Simulation summary

[r²SCAN+rVV10//rev-vdW-DF2] the reaction Al(N(CH3)2)3* + ZrCpCl3* → Al(N(CH3)2)3Cl* + ZrCpCl2* on Al-terminated D023-ZrAl3(110) (remark: this method puts whole depositions too far uphill): energy of reaction with all species adsorbed separately = -0.13 eV
[rev-vdW-DF2] Al(dmap)(CH3)* → Al(CH3)* + dmap* on the Al-terminated Ni2Al3(10-11) surface, dmap: 1-dimethylamino-2-propoxide (remark: this method puts whole depositions too far uphill): energy of reaction with all species adsorbed separately = -0.21 eV
[rev-vdW-DF2] the reaction Co(CH3CH(CH3)NC(CH3)NC(CH3)CH3)* → Co* + CH3CH(CH3)NC(CH3)NC(CH3)CH3* on Co/Si-terminated CoSi(100) (remark: this method puts whole depositions too far uphill): energy of reaction with all species adsorbed separately = 0.48 eV
[rev-vdW-DF2//r²SCAN+rVV10] α-cristobalite SiO2(101) with 4.9 single silanols per nm², reaction O-GaMe2* + OH → O-GaMe(CH2)* + H2O (hydrogen abstraction by a radical; following O-H* + GaMe3 → O-GaMe2* + CH4; the grafted Ga is bonded to one O and one OH of the surface), 1.63 nm² cell (remark: not checked against measurements): reaction energy from separated reactants to separated products = -0.82 eV, reaction energy ΔE_r before product desorption, referenced to the separated reactants = -1.03 eV, ΔE_des (gaseous product) = 0.21 eV
[optB88-vdW//rev-vdW-DF2] reaction of adsorbed Ni(tmeda)Cl2 with adsorbed Zn to give adsorbed Ni(tmeda)Cl and adsorbed ZnCl on Ni(111), tmeda: tetramethylethylenediamine (remark: this method puts whole depositions too far uphill): energy of reaction with all species adsorbed separately = -0.89 eV
[RPBE//rev-vdW-DF2] the reaction SiH3SiHSiH2* → SiH3SiH* + SiH2* on Co/Si-terminated CoSi2(110) (remark: not checked against measurements): energy of reaction with all species adsorbed separately = -0.56 eV
[r²SCAN+rVV10//rev-vdW-DF2] C2H5* → CH3CH* + H* on θ-CuAl2(101) (Al/Cu-terminated) (remark: not checked against measurements): energy of reaction with all species adsorbed separately = 0.49 eV
[optB88-vdW//rev-vdW-DF2] surface reaction MoBr(ads) → Mo(ads) + Br(ads) on hexagonal MoSi2(10-11) with Si termination (remark: this method puts whole depositions too far uphill; the surface itself rearranges): energy of reaction with all species adsorbed separately = 0.69 eV
[r²SCAN+rVV10//rev-vdW-DF2] reaction H2* + I* → HI* + H* on Mo(321) precovered with 6.3 I per nm², supercell area of 1.11 nm² (remark: not checked against measurements; an adsorbed state may be short-lived): energy of reaction with all species adsorbed separately = 0.64 eV
[optB88-vdW//rev-vdW-DF2] Ni(tmeda)Cl2* + AlI3* → Ni(tmeda)Cl* + AlClI3* on Al-terminated NiAl(100), tmeda: tetramethylethylenediamine (remark: this method puts whole depositions too far uphill; an adsorbate has partly split): energy of reaction with all species adsorbed separately = -0.37 eV
[r²SCAN on r²SCAN+rVV10 geometries] a-As2Se3, reaction As-Se + NH3 → As-NH2 + H-Se of one molecule with one As-Se bond, one bond selected for low TS and product energies, r = 2.43 Å, CN(attacked As) = 3 Se, CN(leaving Se) = 2 As, angle at the leaving atom 91° (remark: the same calculation in r2SCAN+rVV10 missed its lab check on reaction energies; a learned potential made the glass): Δ_rE relative to the infinitely separated molecule and glass, negative if exoergic = 0.66 eV
[RPBE//r²SCAN+rVV10] bare Ge(111), with adatoms and rest atoms (2×2), etch step ClF3(g) → ClF (near the surface, with no covalent bond to it) + 2 F (each on 1 Ge) (ClF3 breaking its Cl-F bond), cell area 1.66 nm² (remark: not checked against measurements): product energy relative to the separated reactants = -4.91 eV
[r²SCAN+rVV10//rev-vdW-DF2] Rh(cyclo[C(CHCH3)CHCHCHCH])(cod)* dissociation on Rh(211) (yielding Rh(cod)* + cyclo[C(CHCH3)CHCHCHCH]*), cod: 1,5-cyclooctadiene (remark: this method puts whole depositions too far uphill; a bond is so stretched that an adsorbate may be little more than its pieces; an adsorbate's ring lies on the surface, and has nearly left its metal; the slab's lower magnetic state isn't used): energy of reaction with all species adsorbed separately = -0.88 eV
[r²SCAN+rVV10//rev-vdW-DF2] reaction CO* → C* + O* on Si-terminated Mo3Si(110) precovered with 3.0 CO per nm², supercell area of 1.35 nm² (remark: not checked against measurements): energy of reaction with all species adsorbed separately = 0.52 eV
[optB88-vdW//rev-vdW-DF2] the reaction Mo(CH3NCH2)* → Mo* + CH3NCH2* on Si-terminated Mo5Si3(110) (remark: this method puts whole depositions too far uphill): energy of reaction with all species adsorbed separately = 0.01 eV
[RPBE//rev-vdW-DF2] dissociation of Al(N(CH3)2)2(Me-amd)* into Al(N(CH3)2)(Me-amd)* and N(CH3)2* on Al/Ru-terminated RuAl(110), Me-amd: N,N'-dimethylacetamidinate (remark: this method puts whole depositions too far uphill): energy of reaction with all species adsorbed separately = -0.83 eV
[HSE06-D3(BJ)//r²SCAN+rVV10] β-phase Si3N4 (0001) surface functionalized with fluorine at 6.0 atoms/nm² and NH at 6.0 groups/nm², etch step (*N)2SiF2 + COF2(g) → (*N)SiF3 + *N(COF) (COF2 breaking the Si-N back bond; once the site has reacted with 1 HF; the site also has a dative bond to *NH2), cell area 1.50 nm² (remark: not checked against measurements; other bonds change too): reaction energy ΔE at the best site identified (product minus isolated reactants) = -0.19 eV
[RPBE//rev-vdW-DF2] the reaction CH3CH2CH3* → CH3CH2CH2* + H* on Ir(100) (remark: not checked against measurements): energy of reaction with all species adsorbed separately = -0.09 eV
[rev-vdW-DF2] SiH2Cl2* → SiHCl2* + H* step on Si-terminated NiSi2(111) at a PF3 precoverage of 1.7 nm⁻², supercell area of 1.15 nm² (remark: not checked against measurements; an adsorbed state may be short-lived): energy of reaction with all species adsorbed separately = -0.89 eV
[RPBE//rev-vdW-DF2] BF* + * → B* + F* on Pt(111), with * a surface site (remark: not checked against measurements): energy of reaction with all species adsorbed separately = 2.82 eV
[optB88-vdW//rev-vdW-DF2] reaction Hf(N(CH3)2)3Cp(NH)* → Hf(N(CH3)2)3(Cp)* + NH* on Hf/N-terminated HfN(100) (remark: this method puts whole depositions too far uphill): energy of reaction with all species adsorbed separately = 2.03 eV
[optB88-vdW//rev-vdW-DF2] cleavage of NH3* into NH2* and H* on Al/Cu-terminated η2-CuAl(001) (setting with b shortest and a longest) (remark: not checked against measurements): energy of reaction with all species adsorbed separately = -0.50 eV
[RPBE//rev-vdW-DF2] SiH3CH3* → SiH2CH3* + H* step on Si-terminated NbSi2(10-12) at a N(CH3)2 precoverage of 3.9 nm⁻², supercell area of 1.53 nm² (remark: not checked against measurements; an adsorbed state may be short-lived; the surface itself rearranges): energy of reaction with all species adsorbed separately = 0.06 eV
[r²SCAN+rVV10//rev-vdW-DF2] reaction Si3H8* → SiH3SiH2* + SiH3* on Ni-terminated δ-Ni2Si(100) (axes b < a < c) precovered with 2.9 PF3 per nm², supercell area of 1.05 nm² (remark: not checked against measurements; the layer rearranges into a higher form than its reference, and a lower one may exist; an adsorbate has partly split; it may split as it lands): energy of reaction with all species adsorbed separately = -1.35 eV